formula; case; method; remark; result
amorphous InGaZnO4 of low density (5.53 g/cm³); "O atom (bonded to 2 In and 1 Ga; 2.53 Å from the defect) at an O vacancy holding one H (charge -1; as H on metal; the missing O was bonded to 2 In and 1 Ga; nearest metals In at 1.4 Å, In at 2.1 Å, Ga at 2.7 Å, Ga at 3.2 Å and Zn at 3.2 Å)"; LAK on r2SCAN geometries; "such values missed their lab check; a learned potential made the glass; it may ionize in a larger cell; metals trap two of the electrons, and in HSE06 such forms are almost never as stable as charge +1"; ¹⁷O quadrupolar coupling constant C_Q 5.29 MHz
dehydrated amorphous SiO₂ with strained, exposed Si sites and 1.4 free OH/nm²; "surface Si atom (bonded to 4 O, and to O of the adsorbate; 1.5 Å below the adsorbate-free surface's top heavy atom) beside intact adsorbed tBuCOOH, adsorbed at a surface density of 0.69 × 10¹⁴ per cm²"; PBEsol ΔSCF on r2SCAN+rVV10 geometries; "its lab check passed, but had no case like this; one small patch, and a learned potential made the glass; the surface is metastable, as it has a lower form; at best metastable, as a reacted form is lower"; "Si 2p3/2 core-electron binding energy (CEBE) from the adsorbate-free substrate's vacuum level on a scale anchored to one measured line 109.33 eV; ΔEB(Si 2p3/2) relative to the substrate line 0.76 eV"
sinoite (Si₂N₂O); germanium incorporated on the silicon sublattice (Ge_Si), charge -1, spin 1/2, about C1 symmetry, nucleus: N with 2 Si at 1.69 to 1.70 Å and 1 Ge at 1.89 Å, 1.89 Å from the atom with the most spin; hybrid DFT (HSE06); this charge is never the stable one; p-projected spin magnetization within the atom's PAW sphere 0.025 electrons
Me-amd* + SiH₂* formation from SiH₂N(C(CH₃)(NCH₃))(CH₃)* on (111)-oriented, Si-terminated CoSi₂; Me-amd: N,N'-dimethylacetamidinate; rev-vdW-DF2; this method missed its lab check; activation barrier relative to the adsorbed reactant 0.74 eV